Computed values

| Crystal | Symmetry | Theory | Remark | Highest zone-center phonon frequency [cm-1] |
|---|---|---|---|---|
| CdAl7Ir2Ca2 | No. 10 | PBEsol | without LO-TO splitting | 470 |